First-principles data

| Crystal | Space group | System | Functional | Remark | Defect level E(+1/0) − E$_{v}$ in the most stable orientation, uniaxially stressed along [110] to -1% strain [eV] |
|---|---|---|---|---|---|
| zinc-blende SiGe | F$\bar{4}$3m, No. 216 | vacancy–hydrogen complex ($\mathrm{V_{Si}}$–$\mathrm{H_{i}}$), alloy with ordered site occupancies, energetically preferred defect structure taken separately for each charge | HSE06 hybrid DFT | it may have changed its form; not checked against measurements | 0.013 |